DFT results

At the HSE06 level, La2Br4ICl (Amm2) (remark: doubtful: it relaxed to a cell whose proportions differ from the given one's by over 8%) shows a mean electron effective mass of 1.31 electron masses.
At the PBEsol level, Cd2Sc3InO8 (R-3m, No. 166) shows a mean electron effective mass of 0.31 electron masses.
At the r²SCAN level, Cd2SnSiAs4 (I-4, No. 82) shows a mean electron effective mass of 0.04 electron masses.
According to r²SCAN, NaCu3SSe (P3m1, No. 156) has a mean electron effective mass of 0.28 electron masses.
According to PBEsol, YNaSTe (Cmmm, No. 65) has a mean electron effective mass of 0.32 electron masses.
At the PBEsol level, AuCNS (R3m, No. 160) shows a mean electron effective mass of 0.49 electron masses.
According to PBEsol, Al2CO (P-4m2, No. 115) has a mean electron effective mass of 0.25 electron masses.
At the PBEsol level, MgCdBe4Te6 (P3m1, No. 156) shows a mean electron effective mass of 0.39 electron masses.
At the PBEsol+U level, Pb2HfZrO6 (Imm2, No. 44) shows a mean electron effective mass of 0.38 electron masses.
At the WC level, Cs2La2ZnCdS6 (Amm2) shows a mean electron effective mass of 0.36 electron masses.
At the r²SCAN level, GaAl4P5 (I-4m2, No. 119) (remark: doubtful) shows a mean electron effective mass of 0.33 electron masses.
According to LAK, SnGe3Si6 (I-4m2, No. 119) has a mean electron effective mass of 0.29 electron masses.
At the r²SCAN level, Ba2MgAs2 (Cmc21) shows a mean electron effective mass of 0.43 electron masses.
According to LDA, Ca3SnS4 (P4/mmm, No. 123) (remark: doubtful: the gap is so narrow that the bands may be inverted) has a mean electron effective mass of 0.08 electron masses.
According to r2SCAN+rVV10, In4AlP4Sb (Imm2, No. 44) has a mean electron effective mass of 0.09 electron masses.
At the PBEsol level, CdBe5S4Te2 (P3m1) shows a mean electron effective mass of 0.43 electron masses.
At the r²SCAN level, ScAuO2 (R-3m, No. 166) (remark: doubtful: two programs disagree under PBEsol) shows a mean electron effective mass of 0.63 electron masses.
According to r²SCAN, B6NP5 (P3m1, No. 156) has a mean electron effective mass of 0.34 electron masses.
According to r²SCAN, MgCu2SnTe4 (I-4) (remark: doubtful: the gap is so narrow that the bands may be inverted) has a mean electron effective mass of 0.21 electron masses.
At the PBEsol level, K2ScH5 (P4/mmm) (remark: doubtful) shows a mean electron effective mass of 1.03 electron masses.
According to PBEsol+D3(BJ)-ATM, K4TeSe (P4/mmm, No. 123) has a mean electron effective mass of 0.31 electron masses.
According to rev-vdW-DF2, GaSc2AlN4 (Pmmm, No. 47) has a mean electron effective mass of 0.26 electron masses.
At the MS2 level, FrBrCl (C2/m, No. 12) shows a mean electron effective mass of 1.32 electron masses.
According to optB88-vdW, Rb2KInI4 (P2/m, No. 10) (remark: doubtful) has a mean electron effective mass of 0.53 electron masses.